DFT results

RPBE//rev-vdW-DF2 predicts that the surface step CCHCH$_{2}$CHCCHCH$_{2}$CO* + O* → CCHCH$_{2}$CHCCCH$_{2}$CO* + OH* on the (111) face of iridium (remark: not checked against measurements) has a reaction energy (each species adsorbed separately) of 0.01 eV.